First-principles data

Within r2SCAN, Y6AlS5 in C2/m, no. 12 is found to have an Y 4d projected DOS at the Fermi level (states/eV per Y atom) of 0.53, an Al 3p projected DOS at the Fermi level (states/eV per Al atom) of 0.29 and a S 3p projected DOS at the Fermi level (states/eV per S atom) of 0.069.
Ba2CuAu6Bi in C2/m, no. 12 was studied in r2SCAN, where its real part of the dielectric function at 633 nm equals -6.9 and its imaginary relative permittivity (2nk) at 633 nm equals 17.
Within r²SCAN+rVV10, La4Zn3Sb8 in I-42m is found to have a D(EF) with spin-orbit interaction of 0.21 per eV per atom.
SrCa8 in I4/mmm was studied in r2SCAN, where its bulk elastic modulus equals 17 GPa.